amine-functionalized monoclinic HfO<sub>2</sub>(001) bearing 3.8 bridging NH<sub>2</sub> and 3.8 bridging OH groups per square nanometer, F atom (in C5HF6O2; bonded to C; one of 6 alike) of reacted hexafluoroacetylacetone (enol) (split into C5HF6O2 (on Hf) and H (on O)), θ = 0.95 nm⁻² / r²SCAN ΔSCF on r²SCAN+rVV10 geometries (remark: not checked against measurements; the surface is metastable, as it has a lower form; other products may be lower) / F 1s binding energy shift with respect to F bonded to C in Hhfac vapor, average of 6 like atoms: -1.76 eV / initial-state part of the F 1s shift (relative to F bonded to C in gaseous Hhfac, a mean over 6 such atoms): -0.99 eV / final-state (screening) part of the F 1s shift (relative to F bonded to C in gaseous Hhfac, a mean over 6 such atoms): -0.77 eV
the reaction CH3CCHC(CH3)O* → CH3CCHCCH3* + O* on Co/Si-terminated CoSi2(110) / r²SCAN+rVV10//rev-vdW-DF2 (remark: the same calculation in rev-vdW-DF2 missed its lab check) / activation energy from the adsorbed reactant: 0.69 eV
α-cristobalite SiO<sub>2</sub>(101) surface with 4.9 single silanol groups per nm², band of the bend of OH bonded to Si (mixed with the Si-O stretch of OH bonded to Si; motion of the slab's own bonds; the lower in wavenumber of 2 such; 4 modes per cell) at the reacting site before the step O-MoOCl3* + NH3 → O-MoOCl2(NH2)* + HCl (earlier: MoOCl4 binds at O-H and loses Cl as HCl), 1.6 nm² supercell / GGA-PBEsol (remark: such values missed their lab check in r2SCAN+rVV10) / intensity-weighted band center in the harmonic approximation: 876 cm-1
acetic acid adsorbed on bare α-Al2O3(1-102), coverage 0.82 per nm², reacted: split into C2H3O2 (on Al) and H (on O), 1 O-H bond opened / rev-vdW-DF2//r²SCAN+rVV10 (remark: other products may be lower) / energy change on reactive adsorption of the gas-phase molecule (negative if exothermic): -2.83 eV
gas-phase dissociative ionization e⁻ + SbCl2(OtBu) → SbCl(OtBu)⁺ + Cl + 2 e⁻ / ωB97M-V//ωB97X-D3(BJ) (remark: not checked against measurements) / thermodynamic energy threshold E<sub>thr</sub> at 0 K: 10.88 eV
monoclinic Ga<sub>2</sub>O<sub>3</sub>, Zr<sub>Ga</sub>-V<sub>O</sub> associate, Ga site with 6 O neighbours at a mean 2.00 Å and O site with 3 Ga neighbours at a mean 1.87 Å, magnetic moment 1 μ_B at q = +2 and 0 μ_B at q = +1, metastable configuration at q = +2 / HSE (remark: one charge is never the lowest (negative U); the pair isn't bound at some charges; the host also self-traps holes; such barriers missed their lab check, and real ones can be far lower) / classical hole-capture energy barrier from the crossing of the configuration-coordinate curves, initial charge +1: 0.02 eV / hole capture barrier from Marcus theory (initial charge state +1): 0.00 eV
an NbOI2-type monolayer of TiOI2, in a form with the cell's two metals shifted opposite ways, on its own relaxed lattice / r²SCAN+rVV10 (remark: not checked against measurements) / energy change on going from the polar form to this one: 4.13 meV per 8-atom cell
AlNb<sub>3</sub> [Pm-3n], free-standing [110] nanowire (d = 0.86 nm), modeled as a periodic Al<sub>6</sub>Nb<sub>18</sub> cell of 24 atoms / RPBE on rescaled r²SCAN geometries (remark: functionals differ widely on its moments) / maximum atomic magnetic moment: 0.30 μ_B / minimum atomic magnetic moment m<sub>min</sub> (negative when opposite to the largest moment): -0.02 μ_B / signed sum of atomic magnetic moments in the 24-atom cell: 0.87 μ_B
BN [F-43m], Mn<sub>i</sub>, at the energy minimum of the migration path / GGA-PBEsol (remark: a rival form or path lies close; not checked against measurements) / lowest principal value of the defect elastic dipole, q = +2, Fermi energy at the valence-band maximum (expansion positive): 21.1 eV / second-largest principal value of the elastic dipole tensor P<sub>ij</sub> at q = +2 with the Fermi level at the valence band edge (positive sign for expansion): 21.1 eV / elastic dipole tensor, max. principal value (q = +2, E<sub>F</sub> at VBM, > 0 for expansion): 65.8 eV
Si<sub>2</sub>Ta [P6<sub>2</sub>22], cleavage along the (0001) plane, C40 structure, cleaved between layers 2.19 Å apart, both surfaces terminated by Ta and Si / PBEsol on rescaled r²SCAN geometries (remark: not checked against measurements) / work of cleavage into two relaxed (1×1) surfaces: 5.21 J/m^2 / rigid W<sub>sep</sub> (both faces together, unrelaxed): 5.46 J/m^2 / ideal cleavage strength (rigid separation, estimated at the opening where the r2SCAN stress peaks): 39.7 GPa
(0001) surface of GaN, three quarters of its topmost gallium atoms capped by NH<sub>2</sub> and the remainder by NH<sub>3</sub>, following adsorption of 5.7 HF per square nanometer, surface unit cell of 1.05 nm² / RPBE//r²SCAN+rVV10 (remark: the polar slab has an unscreened field) / shift of the vacuum level from the unmodified surface, relative to the potential deep in the slab: 0.32 eV
3C-SiC [F-43m], vacancy of Si next to interstitial H, 3C polytype, charge -1, C3v symmetry, local vibrational mode: the 2nd highest of 2, a bend or wag of H across its bond to C, 2-fold degenerate / r²SCAN / harmonic vibrational frequency: 1031 cm-1
Al substituted for Mo at the coincidence interface of tetragonal MoSi<sub>2</sub>(110) and the O-terminated α-quartz SiO<sub>2</sub>(0001) surface, substituting for Mo on the interface plane, one solute atom per 1.59 nm², matched at 9:7 surface cells, rotated by 19°, SiO2 strained by 4.4% and 4% / r²SCAN (remark: not checked against measurements; an idealized interface, with no sites tried inside the SiO2; the partner has distorted) / energy change on moving the solute from a substitutional site in bulk MoSi<sub>2</sub> to the segregation site: -4.73 eV
amorphous In-Ga-O with In:Ga = 1:5, Ga atom (bonded to 5 O; 3.75 Å from the defect) at interstitial H (charge -1; as a hydroxyl; nearest metals Ga at 2.2 Å, Ga at 2.4 Å, In at 2.7 Å, In at 3.0 Å and Ga at 3.2 Å) / r²SCAN (remark: not checked against measurements; a learned potential made the glass; metals trap two of the electrons, and in HSE06 such forms are almost never as stable as charge +1; includes a lasting rearrangement of the glass; without the cell's charged background, about 0.2 eV higher per unit of positive charge; with the core hole its sign may differ) / Ga 1s binding energy shift without final-state effects, relative to the Ga average in the defect-free film: -0.12 eV / initial-state Ga 1s core-level shift (CLS) from the same atom's binding energy in the pristine structure: 0.12 eV
GaInO<sub>4</sub>Zn [P2/m], F<sub>i</sub>-F<sub>i</sub> associate, no cation disorder, net spin moment 1 μB in charge state -1 and 0 μB in charge state -2, charge state -2 being a metastable configuration / r²SCAN + one-dimensional multiphonon theory with HSE06 coupling (remark: one charge is never the lowest (negative U); from an extrapolated curve; other routes probably dominate; near or past the s-wave limit, so it only shows fast capture; such values missed their lab check badly, and real capture can be far faster) / direct multiphonon hole capture cross-section at room temperature, charge state -2: 2.6e-14 cm²
HfZrO4 [Pc], Si on Hf's site next to a vacancy of O, on the O site with 2 Hf + 2 Zr neighbours at a mean 2.19 Å, net spin 1 μB at charge +1 and 0 μB at charge 0, in a metastable form at charge 0 / HISS (remark: one charge is never the lowest (negative U)) / total mass-weighted distortion ΔQ (+1/0): 2.30 amu^½ Å / maximum displacement of any atom between the q = +1 and q = 0 geometries: 0.11 Å